Crystal  System  Functional  Remark  Highest harmonic vibrational frequency of the guest (sheet fixed) [cm⁻¹]  Frozen-sheet ν̃_harm of the 2nd highest guest mode [cm⁻¹]  3rd highest harmonic vibrational frequency of the guest (sheet fixed) [cm⁻¹]
Se/1H-WS2 (one Se atom, pristine free-standing monolayer)  at the transition state for permeation  r²SCAN+rVV10  bonds of the sheet break open; new bonds form within the sheet  323  227  142